DFT results

hexagonal Rh₂Ga (space group P6₃/mmc); r2SCAN meta-GGA; (ρλ)_max (worst transport axis): 15.4 ×10⁻¹⁶ Ω m²
orthorhombic HfCrGe₂ (space group Pbam); r2SCAN meta-GGA; distance between the nearest chromium and germanium atoms: 2.48 Å; NN Ge–Ge separation: 2.50 Å; distance between the nearest hafnium and germanium atoms: 2.75 Å
KMgNiIO6 (space group P312); r2SCAN meta-GGA; μ_0M: 0.15 T
SrPt2Al5 (space group Immm); r2SCAN meta-GGA; density of states at the Fermi energy including spin-orbit interaction: 0.30 per eV per atom
hexagonal Na₆MgO₄ (space group P6₃mc); r2SCAN meta-GGA; ab-plane effective electron mass: 0.41 m0; electron effective mass along the c axis: 0.44 m0
rhombohedral Rb₄Y₃USe₈ (space group R-3m); r2SCAN+rVV10; μ_0M: 0.071 T
Cu5O2(SeO3)2Cl2 (space group P21/c); HSE06 hybrid DFT; theoretical direct gap E_g^dir: 3.31 eV
tetragonal Sr₂TeF₂ (space group I4/mmm); r2SCAN meta-GGA; m_h (∥ ab): 0.44 m0
tetragonal Ag₃PSe₄ (space group I-42m); r2SCAN+rVV10; electron density-of-states effective mass: 0.12 m0; electron effective density of states (Nc) at room temperature: 1e+18 cm⁻³; energy of the next conduction band above the lowest one: 1.50 eV; hole effective mass: 0.89 m0; valence-band density-of-states effective mass: 3.1 m0; valence band effective density of states N_v at room temperature: 1.3e+20 cm⁻³
triclinic C₁₃H₁₄CuN₄O₂S (space group P-1); r2SCAN+rVV10 shifted to the HSE06 gap; n(0): 1.99; ε_∞: 3.94; real refractive index (589 nm): 2.17; long-wavelength birefringence: 0.694; birefringence at a wavelength of 589 nm: 0.930; lowest photon energy with direct absorption coefficient α_dir ≥ 1 μm⁻¹: 2.39 eV
rhombohedral BiSb₂Te₄ (space group R-3m); r2SCAN+rVV10; absorption cross section per unit volume of a small sphere in water from 400 to 700 nm: 7.2 μm²/μm³; absorption cross section per unit volume of a small sphere in water from 700 to 1350 nm: 2.4 μm²/μm³
monoclinic NaCm₂F₉ (space group Cc); r2SCAN meta-GGA; abs(m_s) on Cm (SOC): 5.44 μ_B; net spin magnetisation including spin-orbit coupling: 11.62 μB per formula unit
trigonal LiMnScF₆ (space group P-31c); r2SCAN+U shifted to the HSE06 gap; ordinary-ray index of refraction at a wavelength of 589 nm: 1.51; refractive index for 589 nm light polarised parallel to the c-axis: 1.49
Sr2Zn4SnGe3 (space group P-4m2); r2SCAN meta-GGA; imaginary part of the interband dielectric function at 3 eV: 23; imaginary part of the interband dielectric function at 5 eV: 6.4
cubic ordered Cr₃Ga₀.₅Al₀.₅ (space group Pm-3); r2SCAN meta-GGA; formation energy per atom: 0.00 eV per atom
orthorhombic DyAgSe₂ (space group P2₁2₁2₁); r2SCAN meta-GGA; mean atomic volume: 24.8 Å³ per atom